Simulation summary

When H in an interstitial position in BeZr₆I₁₂ (space group R3̄, #148) is calculated with the study of a defect (r2SCAN+rVV10, against HSE06's band edges), the defect's formation energy in mid-gap, under the growth that favours it is 0.44 eV.
When HfO2: the (−111) surface of monoclinic HfO2 with 1 O and 4 H added, structure 75f296 is calculated with our DFT code (PBEsol), the energy from the start is -1.96 eV.
We ran DD-r2SCANH with spin-orbit coupling on HgZnO2 (space group P63/mmc) and found that its excess of the least direct gap over the band gap by DD-r2SCANH is 0.05 eV.
When Pb₂HgO₂Cl₂ (space group C2/m, #12) is calculated with optB86b-vdW, the calculated band gap is 2.27 eV.
When In₄As₃Sb strained by −1% and capped with GaInAsSb, cation layer first is calculated with VASP (LAK) (remark: positive if it keeps its carrier in the second material), the valence band offset is -0.205 eV and the conduction band offset is 0.0658 eV.
When NaAu(IO₃)₄ (space group C2, #5) is calculated with r²SCAN, the net moment is 0.00 μB per atom.
We ran r²SCAN on bcc Fe and found that its largest atomic moment is 2.81 μB, its magnetisation is 2.62 T, its size of the spin polarisation at Fermi level is 66 % and its lead of parallel spins over the best other order is 141 meV per magnetic atom. Experimentally, it has an ordered moment of 2.175 μB (α, for Fe, 300 K, spin moment) and a saturation magnetisation of 2.15 T (α, 298 K).
When a (101̄2)-oriented surface of BaZnSi (space group P6₃/mmc, #194) is calculated with RPBE, the barrier to splitting gaseous NH3 in RPBE is 0.41 eV, the barrier to splitting adsorbed NH3 in RPBE is 0.87 eV, the transition-state energy for splitting NH3 in RPBE is 0.41 eV, the adsorption energy of whole NH3 in RPBE is -0.46 eV and the energy of NH3's fragments side by side in RPBE is -0.53 eV.
When CaLaAgSi2 (space group Cmcm) is calculated with r²SCAN, the net moment is 0.00 μB per atom.
When K₂NaInBr₆ (space group P2₁/c, #14) is calculated with r²SCAN, the density is 3.63 g/cm³, the energy above competing phases is -5 meV/atom and the cohesive energy is 2.90 eV/atom.
We ran r²SCAN on MoNi₃Ge₄ (space group Pm, #6) and found that its energy of formation is -0.12 eV per atom.
We ran HSE on ordered Ba₀.₂Ca₀.₈Te (space group I4/m, #87) and found that its calculated band gap is 2.27 eV.
When CdAlI₄ (space group P1̄, #2) is calculated with HSE06+D3, the net moment is 0.00 μB per atom.
We ran HSE on rock-salt RbF and found that its calculated least direct gap is 7.78 eV. Experiment gives it a band gap of 10.0 eV (cubic NaCl).
We ran r2SCAN+rVV10 on the (103) surface of SrNi2Ge2 (space group I4/mmm) (no spin) and found that its surface energy is 1.11 J/m².
When Ca₅Sb₃F (space group Pnma, #62) is calculated with r²SCAN, the volume is 27.9 Å³ per atom.